crystal & space group & system & functional & result \\
\hline
Na5Mn2GaF12 & P-1 & (112) surface & r²SCAN+U & surface energy 0.50 J/m2 \\
Sr4Ga10Ge13 & I-43m & - & r²SCAN & density 5.47 g/cm³; energy above competing phases 14 meV/atom; cohesive energy 3.50 eV/atom; states at Fermi level 0.47 per eV per atom \\
thallium strontium telluride Tl$_{2}$SrTe$_{2}$ & P$\bar{3}$m1, No. 164 & - & HSE06 with spin-orbit coupling where it matters, over all directions & mean electron mass 0.41 m_e \\
NiIr3 & Pm-3m & (221) surface & r²SCAN & surface energy 2.51 J/m2 \\